PdTl2Cl6(110) (Fm-3m), 13.7 Å thin film | HSE03 | calculated band-gap energy 2.17 eV
Ca2Au3Zn6 (P31m), neutral Au vacancy, 33 atoms per supercell | DFT (r2SCAN) | average DOS within approximately ±0.4 eV of the Fermi level 0.406 states/eV per atom
Y3Au3Ag3InGa2 (Imm2) | DFT-PBEsol | mass per unit volume 10.21 g cm⁻³ | average nearest-neighbor distance 2.886 Å | unit-cell parameter a 4.811 Å | lattice parameter b 14.36 Å | lattice parameter c 6.755 Å | average distance between In and its 8 nearest neighbours 3.005 Å
Ti2N (P-3m1), Se at the N position, 1 out of 9 | r2SCAN+D3(BJ)-ATM | ΔE_sub 4.08 eV
ordered MgCo2As1.5P0.5 (Amm2) | DFT-PBEsol | heat of formation -0.39 eV/atom
La2AuGe (P4/mmm) | DFT (r2SCAN) | average DOS within approximately ±0.2 eV of the Fermi level 0.858 states/eV per atom | avg. Fermi velocity vF 3.614 10⁵ m/s
Ba2Al2P2O (I4/mmm) | r2SCAN-L | calculated band-gap energy 0.00 eV
EuIr2 (Fd-3m) | mBEEF | calculated band-gap energy 0.00 eV; vs measured: band gap 0 eV (a metal, no gap)